| formula | theory | Eckart κ(T) for the highest transition state at T = 100 °C | Eckart κ(T) for the highest transition state at T = 200 °C | Eckart κ(T) for the highest transition state at T = 300 °C | Eckart κ(T) for the highest transition state at T = 400 °C |
|---|---|---|---|---|---|
| gas-phase ligand redistribution reaction SiH(CH3)2(N(CH3)2) + SiH4 → SiH2(CH3)(N(CH3)2) + SiH3CH3 | ωB97M-V//ωB97X-D3(BJ) | 1.1 | 1.1 | 1.1 | 1 |